Calculated properties

rev-vdW-DF2 predicts that SiCH₂CHCH₂(ads) → CH₂CHCH₂(ads) + Si(ads) on Ni-terminated δ-Ni₂Si(100) (axes b < a < c) (remark: this method missed its lab check) has an activation energy (E$_{a}$) relative to the adsorbed reactant state of 0.97 eV.

r2SCAN+rVV10//rev-vdW-DF2 gives the reaction Sc(CH3C(O)CHC(CH2)O)(acac)* → Sc(acac)* + CH3C(O)CHC(CH2)O* on Al/Sc-terminated Al3Sc(111) (acac: acetylacetonate) (remark: the same calculation in rev-vdW-DF2 missed its lab check) an activation energy (E$_{a}$) relative to the adsorbed reactant state of 2.10 eV.

RPBE//rev-vdW-DF2 predicts that C4* (star) → CCC* + C* on Mo(321) (star-C4: three bare carbon atoms around a fourth) has an activation energy (E$_{a}$) relative to the adsorbed reactant state of 0.22 eV.

optB88-vdW//rev-vdW-DF2 predicts that the reaction Ru(cyclo[C(CH2)CHCHCHCH])(MeCp)* → Ru(MeCp)* + cyclo[C(CH2)CHCHCHCH]* on Ru(0001) (remark: the same calculation in rev-vdW-DF2 missed its lab check) has an activation energy (E$_{a}$) relative to the adsorbed reactant state of 0.00 eV.

rev-vdW-DF2 gives SiCl$_{2}$N(C(CH$_{3}$)(NCH$_{3}$))(CH$_{3}$)* → SiClN(C(CH$_{3}$)(NCH$_{3}$))(CH$_{3}$)* + Cl* on the Si-terminated NiSi$_{2}$(111) surface (remark: this method missed its lab check) an activation energy (E$_{a}$) relative to the adsorbed reactant state of 0.27 eV.

r2SCAN+rVV10//rev-vdW-DF2 predicts that the dissociation of adsorbed Al(CH$_{3}$)Cl into adsorbed Al(CH$_{3}$) and Cl on the Al/Rh-terminated RhAl(110) surface (remark: the same calculation in rev-vdW-DF2 missed its lab check) has an activation energy (E$_{a}$) relative to the adsorbed reactant state of 0.03 eV.

rev-vdW-DF2 gives CpH(ads) → Cp(ads) + H(ads) on Ir(211) (remark: this method missed its lab check) an activation energy (E$_{a}$) relative to the adsorbed reactant state of 0.70 eV and a transition-state energy referenced to the vapor-phase reactant of -2.62 eV.

r2SCAN+rVV10//rev-vdW-DF2 predicts that CH$_{3}$NH* → CH$_{3}$* + NH* on Al/Ni-terminated NiAl(110) (remark: the same calculation in rev-vdW-DF2 missed its lab check) has an activation energy (E$_{a}$) relative to the adsorbed reactant state of 1.71 eV.

rev-vdW-DF2 gives Ta(CH$_{3}$C(CH$_{2}$)CH$_{3}$)I4* → TaI$_{4}$* + CH$_{3}$C(CH$_{2}$)CH$_{3}$* on the Al-terminated Al$_{3}$Ta(110) surface (remark: this method missed its lab check; close to its periodic image, so may depend on the cell's size) an activation energy (E$_{a}$) relative to the adsorbed reactant state of 0.20 eV.

r2SCAN+rVV10//rev-vdW-DF2 predicts that the elementary step CH$_{3}$N(CH$_{3}$)CH$_{2}$CHN(CH$_{3}$)CH$_{3}$* + * → CH$_{3}$N(CH$_{3}$)CH$_{2}$CN(CH$_{3}$)CH$_{3}$* + H* on Co(0001) (remark: the same calculation in rev-vdW-DF2 missed its lab check) has an activation energy (E$_{a}$) relative to the adsorbed reactant state of 0.61 eV.

rev-vdW-DF2 gives CHCHCHC* → CHCHC* + CH* on Al-terminated RuAl(100) (remark: this method missed its lab check) an activation energy (E$_{a}$) relative to the adsorbed reactant state of 1.33 eV.

rev-vdW-DF2 gives the reaction SiH2SiH2* → 2 SiH2* on Si-terminated NbSi2(10-12) (remark: this method missed its lab check; an adsorbate has partly split) an activation energy (E$_{a}$) relative to the adsorbed reactant state of 0.29 eV.